Simulation summary

Q: What does r2SCAN+SOC give for Zn substituting for Ga in V6PtGa (space group Pm-3) (1 in 4)?
A: The substitution energy is 0.86 eV.

Q: What does PET-MAD-S 1.6 (machine-learned potential) give for S substituting for P (next to 3 Mo and 3 W) in TaW2MoP4 (space group P3m1) (1 in 16)?
A: The substitution energy is 0.79 eV.

Q: What does SG4 give for a Sc substitutional on Ga in Ga2Te5 (gallium telluride) (space group #87) (1 of 8 replaced) (remark: doubtful: it includes the strain energy of another functional's geometry)?
A: The substitution energy is -1.36 eV.

Q: What does r²SCAN give for a Cl substitutional on S (site 4 of 7) in W3NbS7Se (space group #8) (1 of 14 replaced) (remark: doubtful: it includes the strain energy of another functional's geometry)?
A: The substitution energy is -0.36 eV.

Task: estimate the PET-OMat-S (machine-learned potential) result for an In substitutional on Sn in TiSnSe4 (titanium tin selenide) (space group #2) (1 of 4 replaced) (remark: doubtful: it includes the strain energy of another functional's geometry).
Answer: substitution energy 0.27 eV

Task: estimate the PBEsol result for a Br substitutional on Cl (site 4 of 4) in Li3CuCl4 (lithium copper chloride) (space group #160) (1 of 16 replaced).
Answer: substitution energy 0.44 eV

Q: What does vdW-DF2 give for an Al substitutional on O (site 2 of 2) in SrNi4O8 (strontium nickel oxide) (space group #166) (1 of 16 replaced) (remark: doubtful: it includes the strain energy of another functional's geometry)?
A: The substitution energy is -3.67 eV.

Task: estimate the PET-MAD-S 1.6+D3(BJ) (machine-learned potential) result for a Br substitutional on Se (site 1 of 4) in Zn3In2Se6 (zinc indium selenide) (space group #146) (1 of 18 replaced).
Answer: substitution energy 0.08 eV

Q: What does r2SCAN+rVV10 give for Ge substituting for P in NaAlPO4F (space group C2/c) (1 in 4)?
A: The substitution energy is 5.42 eV.

Q: What does PBEsol give for a Lu substitutional on Y in Y-Pt-Ni compound YPt2Ni3 (space group #191) (1 of 6 replaced)?
A: The substitution energy is 0.12 eV.

Q: What does r2SCAN+SOC give for Re substituting for Ti in Ti4Co7Ge6 (space group Im-3m) (1 in 8) (remark: doubtful: it includes the strain energy of another functional's geometry)?
A: The substitution energy is 3.02 eV.

Q: What does PBEsol give for a Ti substitutional on Zr (5-fold site) in Zr4N3 (zirconium nitride) (space group #2) (1 of 16 replaced)?
A: The substitution energy is 0.35 eV.

Task: estimate the r2SCAN+SOC result for Pb substituting for Ta in Ti3Ta2C4 (space group C2/m) (1 in 6).
Answer: substitution energy 5.45 eV

Q: What does PBEsol give for a Si substitutional on Sb in K4Cu2SbBi (space group #38) (1 of 4 replaced)?
A: The substitution energy is 1.79 eV.

Task: estimate the r2SCAN-L result for Sc substituting for Ti (site 2 of 2) in Sr2Ti3O8 (space group C2/m) (1 in 6) (remark: doubtful: it includes the strain energy of another functional's geometry).
Answer: substitution energy 1.64 eV

Q: What does BEEF-vdW give for an Al substitutional on Ge (site 2 of 2) in MnFe2Ge3 (manganese iron germanide) (space group #65) (1 of 18 replaced) (remark: doubtful: it includes the strain energy of another functional's geometry)?
A: The substitution energy is -0.49 eV.

Q: What does PBEsol give for a Cu substitutional on Pd (site 5 of 7) in Pd-Ag compound Pd13Ag3 (space group #38) (1 of 26 replaced)?
A: The substitution energy is -0.11 eV.

Task: estimate the PET-OMAD-S (machine-learned potential) result for a Cd substitutional on Ca in Ca-Rh compound CaRh2 (space group #227) (1 of 8 replaced).
Answer: substitution energy 1.21 eV

Q: What does MACE-MPA-0 (machine-learned potential) give for a Cd substitutional on Bi (next to 8 Bi and 4 Sr) in Sr-Ca-Bi compound SrCaBi6 (space group #123) (1 of 24 replaced)?
A: The substitution energy is 0.13 eV.

Q: What does r2SCAN-L give for a Mn substitutional on Fe in V-Fe-Ir compound V6FeIr (space group #200) (1 of 4 replaced) (remark: doubtful: it includes the strain energy of another functional's geometry)?
A: The substitution energy is -0.03 eV.

Task: estimate the SevenNet-l3i5 (machine-learned potential) result for a Ru substitutional on Ti (next to 4 C and 2 N) in Ti3HfC2N2 (space group #123) (1 of 12 replaced).
Answer: substitution energy 4.00 eV

Task: estimate the PET-OMat-S (machine-learned potential) result for an In substitutional on Fe in Heusler GaCo2Fe (1 of 8 replaced).
Answer: substitution energy 1.20 eV

Task: estimate the r2SCAN+SOC result for Hf substituting for Ta (site 2 of 4) in Ta4Nb4AsP7 (space group Cm) (1 in 8) (remark: doubtful: it includes the strain energy of another functional's geometry).
Answer: substitution energy -0.35 eV

Q: What does mBEEF give for an Al substitutional on Hg in AgHg2InTe4 (silver mercury indium telluride) (space group #121) (1 of 8 replaced) (remark: doubtful: it includes the strain energy of another functional's geometry)?
A: The substitution energy is -0.25 eV.